| formula | case | method | shortest bond from adsorbate H to surface Rh [Å] | H-H bond length within the adsorbate [Å] |
|---|---|---|---|---|
| H2 adsorbed on Cl-precovered Rh(111) with 4.0 Cl atoms per nm² | lateral cell area: 1.01 nm² | rev-vdW-DF2 | 1.70 | 0.91 |